Calculations on Ge-site Sb (site 9 of 11) in triclinic SnGe$_{11}$ (#1) (1 in 33) with optB86b-vdW yield an electronic DOS in a window of about ±0.4 eV centered on the Fermi energy of 0.182 states/eV per atom.
Calculations on the (001) facet of orthorhombic InNbTi$_{2}$ (#63) (9.4 Å film) with HSE06 hybrid DFT (remark: doubtful: it includes the strain energy of another functional's geometry) yield a surface formation energy of 2.0 J/m².
Calculations on the (0001) facet of hexagonal CdO (#194) (4.7 Å film) with r2SCAN meta-GGA yield a conduction band minimum below the vacuum level of 4.5 eV.
With r2SCAN meta-GGA, we obtain for a neutral vacancy on the In sublattice (site 4 of 5) in monoclinic ordered In$_{0.625}$Al$_{0.375}$Sb (#6) (32-atom cell) an average outward relaxation of the first-neighbor shell around the defect of -0.302 angstrom and a maximum host-atom displacement Δr$_{max}$ of 0.362 angstrom.
Calculations on Zn-site Mn in orthorhombic ZnCd$_{3}$S$_{3}$Se (#38) (1 in 4) with r2SCAN+rVV10 yield a net spin magnetic moment per cell of 5 μB and a maximum local spin moment of 4.424 μB.
With HSE06 hybrid DFT, we obtain for the (001) surface of MoIr2 (I41/amd) (11.5 Å film) a calculated energy gap of 0.0 eV.
Calculations on the (100) facet of orthorhombic PbCa$_{2}$ (#62) (18.4 Å film) with HSE06 hybrid DFT yield a calculated energy gap of 0.4 eV. When bulk PbCa2 (PbCl2 type, Pnma) is measured, the band gap is 0.46 eV.
With DFT (PBEsol), we obtain for Cd4MnS4Se (I-4) an elastic stiffness constant C$_{33}$ of 72.29 GPa, an elastic stiffness constant C$_{44}$ of 24.32 GPa, a maximum local spin moment of 4.128 μB, a Hill-averaged Poisson ratio of 0.373, a polycrystalline longitudinal elastic wave velocity v$_{l}$ of 4.122 km/s and a polycrystalline transverse sound velocity of 1.857 km/s.
With r2SCAN meta-GGA, we obtain for a neutral vacancy on the Ca sublattice in monoclinic HfY$_{2}$CaP$_{4}$ (#10) (32-atom cell, from the pure elements) an E$_{form}$ of 5.6 eV.
With r2SCAN meta-GGA, we obtain for a neutral vacancy on the Sn sublattice in trigonal BiSn$_{2}$Ba$_{3}$O$_{9}$ (#164) (30-atom cell, from the pure elements) (remark: doubtful: a missing or small moment may come from starting with too little spin, or none) an E$_{form}$ of 9.3 eV.
With HSE06+D3(BJ), we obtain for a 2D sheet of triclinic PtTeSe$_{4}$ (#2) (3 layers) a calculated direct band gap of 0.835 eV.
With r2SCAN meta-GGA, we obtain for tetragonal Ga$_{4}$Cu$_{3}$La (#123) an electronic DOS in a window of about ±0.4 eV centered on the Fermi energy of 0.428 states/eV per atom.
With HSE06 hybrid DFT, we obtain for tetragonal InPd$_{2}$Gd$_{2}$ (#127) a calculated energy gap of 0.0 eV.
Calculations on neutral antisite Cd on the Pb sublattice in monoclinic Cd$_{3}$PbS$_{4}$ (#6) (32-atom cell, from the pure elements) with r2SCAN+rVV10 yield an E$_{form}$ of -0.7 eV.
With r2SCAN meta-GGA, we obtain for the (100) facet of monoclinic Ni$_{5}$CoRh$_{4}$ (#12) (6.4 Å film) a calculated energy gap of 0.0 eV.
With DFT (PBEsol), we obtain for tetragonal AlGa$_{3}$La (#107) an electronic DOS in a window of about ±0.2 eV centered on the Fermi energy of 0.377 states/eV per atom.